Calculated properties

We ran DFT-r2SCAN on UFe₃B₂ in P6/mmm, no. 191 (under biaxial strain of +4.5% in the (0001) plane, other dimensions fixed) (remark: without LO-TO splitting) and found that its top optical phonon is 611 cm-1. We ran PET-OMat-S (machine-learned potential) on Ga2Al5Bi7 in R3m (remark: without LO-TO splitting) and found that its top optical phonon is 281 cm-1. When Cu3Ag in Pmm2 is calculated with DFT-PBEsol (remark: without LO-TO splitting), the top optical phonon is 239 cm-1. When BaCa<sub>2</sub>Zn<sub>2</sub>MgCd in R3m is calculated with DFT-PBEsol (remark: without LO-TO splitting), the top optical phonon is 231 cm-1. When TiIrCuIn in F-43m is calculated with optPBE-vdW (remark: without LO-TO splitting), the top optical phonon is 199 cm-1. We ran SevenNet-l3i5 (machine-learned potential) on TaNbFe in Fmmm (remark: without LO-TO splitting) and found that its top optical phonon is 211 cm-1. When C<sub>18</sub>H<sub>10</sub>Se<sub>2</sub> in P2<sub>1</sub>/c is calculated with r²SCAN+D4 (remark: without LO-TO splitting), the top optical phonon is 3203 cm-1. We ran rVV10 on TaHf<sub>2</sub>S<sub>2</sub>Se<sub>4</sub> in Cm (remark: without LO-TO splitting) and found that its top optical phonon is 300 cm-1. When KSc2Cl6 in P-31m is calculated with PET-OMat-S (machine-learned potential) (remark: without LO-TO splitting), the top optical phonon is 309 cm-1. When BaAg<sub>2</sub>AlTe<sub>4</sub> in I-42m is calculated with DFT-PBEsol (remark: without LO-TO splitting), the top optical phonon is 302 cm-1. We ran MACE-MPA-0 (machine-learned potential) on Co4PtPd4 in I4/mmm (remark: without LO-TO splitting) and found that its top optical phonon is 220 cm-1. When C<sub>10</sub>H<sub>4</sub>Cl<sub>4</sub>N<sub>2</sub>O<sub>2</sub> in C2/c (at a pressure of 6 GPa) is calculated with r²SCAN+D3(BJ) (remark: without LO-TO splitting), the top optical phonon is 3248 cm-1. We ran N12 on SrCaMgH6 in P3m1 (remark: without LO-TO splitting) and found that its top optical phonon is 1349 cm-1. When ZrTi<sub>2</sub>W in P4/mmm is calculated with PET-MAD-S 1.6 (machine-learned potential) (remark: without LO-TO splitting), the top optical phonon is 257 cm-1. We ran rVV10 on C<sub>6</sub>H<sub>10</sub>ClNPbS<sub>2</sub> in P-1 (remark: doubtful: it relaxed to a cell whose proportions differ from the given one's by over 8%; without LO-TO splitting) and found that its top optical phonon is 3065 cm-1. We ran MACE-MPA-0 (machine-learned potential) on Co<sub>2</sub>Ag<sub>3</sub>Al<sub>2</sub> in C2/m (remark: without LO-TO splitting) and found that its top optical phonon is 321 cm-1. When Mg2Pd in Fm-3m is calculated with DFT-PBEsol (remark: without LO-TO splitting), the top optical phonon is 261 cm-1. When MnPd<sub>8</sub> in I4/mmm is calculated with DFT-PBEsol (remark: without LO-TO splitting), the top optical phonon is 211 cm-1. When Nb<sub>2</sub>V<sub>2</sub>Si<sub>3</sub> in C2/m is calculated with DFT-PBEsol (remark: without LO-TO splitting), the top optical phonon is 449 cm-1. We ran SevenNet-l3i5 (machine-learned potential) on Ga2SiO in I-42d (remark: without LO-TO splitting) and found that its top optical phonon is 288 cm-1. We ran SevenNet-0+D3(BJ) (machine-learned potential) on HfSi<sub>5</sub>N<sub>8</sub> in F-43m (remark: without LO-TO splitting) and found that its top optical phonon is 1144 cm-1. We ran SevenNet-0 (machine-learned potential) on CuIrCoSn in F-43m (remark: without LO-TO splitting) and found that its top optical phonon is 167 cm-1. When Nb4MoGe3 in I4/mcm is calculated with PET-MAD-S 1.6 (machine-learned potential) (remark: without LO-TO splitting), the top optical phonon is 301 cm-1. When Zr<sub>4</sub>PtIn<sub>3</sub> in P4/mmm is calculated with DFT-HSE06 (remark: without LO-TO splitting), the top optical phonon is 192 cm-1. When SrCdCr<sub>2</sub>O<sub>8</sub> in I-4m2 is calculated with PET-OMAD-S (machine-learned potential) (remark: without LO-TO splitting), the top optical phonon is 925 cm-1. We ran MACE-MPA-0 (machine-learned potential) on In<sub>5</sub>GaP<sub>3</sub>As<sub>3</sub> in Cm (remark: without LO-TO splitting) and found that its top optical phonon is 314 cm-1. We ran DFT-PBEsol on In<sub>5</sub>C<sub>3</sub>N in P6<sub>3</sub>mc (remark: without LO-TO splitting) and found that its top optical phonon is 560 cm-1. When Cd2Zn2S3Se in R3m is calculated with PET-MAD-S 1.6+D3(BJ) (machine-learned potential) (remark: without LO-TO splitting), the top optical phonon is 336 cm-1. We ran BEEF-vdW on Pb2SBr2 in R-3m (remark: without LO-TO splitting) and found that its top optical phonon is 204 cm-1. When TaMnAl<sub>2</sub> in P4/mmm is calculated with DFT-HSE06 (remark: doubtful: it relaxed to a cell whose proportions differ from the given one's by over 8%; without LO-TO splitting), the top optical phonon is 283 cm-1. When Zr3Mo3Ge2Si in P-62m is calculated with DFT-PBEsol (remark: without LO-TO splitting), the top optical phonon is 410 cm-1. When C8H10N2 in P21/c is calculated with r²SCAN+D3(BJ) (remark: without LO-TO splitting), the top optical phonon is 3106 cm-1.